Task: estimate the DFT-LDA result for Be-substituted polar orthorhombic ZrO2 with Be on 3.12% of cation sites and 1.56% of the O sites vacant to compensate it ((111) film at -2% biaxial strain, one quasi-random Zr31BeO63 cell, single domain, axis 1 the long one and 3 along the polarization as counted from fluorite) (remark: not checked against measurements).
Answer: piezoelectric constant e33 -2.66 C/m², piezoelectric constant e31 -0.91 C/m², piezoelectric constant e32 -1.87 C/m², piezoelectric constant e15 -0.04 C/m² and piezoelectric constant e24 0.72 C/m²

Task: estimate the hybrid DFT (HSE06) result for wurtzite AlN doped with 2.08% B on the cation sites (stress-free, one quasi-random Al47BN48 cell, single domain) (remark: not checked against measurements).
Answer: piezoelectric constant e33 1.52 C/m², piezoelectric constant e31 -0.59 C/m², piezoelectric constant e15 -0.30 C/m² and piezoelectric constant e31,f of a clamped film -1.03 C/m²

Q: What does DFT-LDA give for Pca2₁ ZrO2 ((111) film at -2% biaxial strain, single domain, axis 1 the long one and 3 along the polarization as counted from fluorite) (remark: not checked against measurements)?
A: The piezoelectric constant e33 is -2.40 C/m², the piezoelectric constant e31 is -0.97 C/m², the piezoelectric constant e32 is -1.93 C/m², the piezoelectric constant e15 is -0.13 C/m² and the piezoelectric constant e24 is 0.79 C/m².

Task: estimate the DFT-LDA result for polar orthorhombic (Pca21) Hf0.5Zr0.5O2 with Ca on 6.25% of the cation sites and Nb on 12.5% of the cation sites (stress-free, one quasi-random Hf13Zr13Nb4Ca2O64 cell, single domain, axis 1 the long one and 3 along the polarization as counted from fluorite) (remark: not checked against measurements).
Answer: piezoelectric constant e33 -1.78 C/m², piezoelectric constant e31 -1.38 C/m², piezoelectric constant e32 -1.62 C/m², piezoelectric constant e15 -0.11 C/m² and piezoelectric constant e24 0.88 C/m²